Computed values

Calculations on a Ga atom (with a share of the trapped electrons; neighbours O at 1.91, 1.95, 1.95 and 2.03 Å; nearest metal Ga at 2.77 Å; 1.9 Å from the defect) at an O vacancy (charge 0; the missing O was bonded to 2 In and 2 Ga; nearest metals Ga at 1.5 Å, Ga at 1.9 Å, In at 2.4 Å, In at 2.5 Å and Zn at 3.5 Å) in amorphous oxide with a metal composition of In:Ga:Zn = 4:2:3 with LAK ΔSCF on r2SCAN geometries (remark: not checked against measurements; a learned potential made the glass; it may ionize in a larger cell) yield a gallium 2p core-level binding energy minus its mean value in the film without defects of -0.36 eV.
Calculations on substitutional Ta on the Ti site in tetragonal barium titanium oxide (P4mm, No. 99) with DD-RSH-CAM (remark: the perfect host is probably unstable at 0 K; spin-orbit coupling matters here, and is left out; less sure for a partly filled d or f shell; this method missed its lab check) yield a (+/0) defect level above the top of the valence band of 3.56 eV and a (+/0) defect level below the bottom of the conduction band of 0.79 eV.
With HSE06, we obtain for pyrite copper disulphide (r2SCAN structure) a ρ₀λ product (constant mean free path approximation) of 12.9 ×10⁻¹⁶ Ω m².
With LDA on r2SCAN+rVV10 geometries, we obtain for a free-standing (112) slab of tetragonal (P42/nmc) ZrO2 with 5 cation layers (indexed on a 3.6 × 3.6 × 5.2 Å cell, bare, held to its symmetry) (remark: not checked against measurements) a ΔE_bulk of the parent phase relative to the m-phase (P21/c) of 54.7 meV per cation.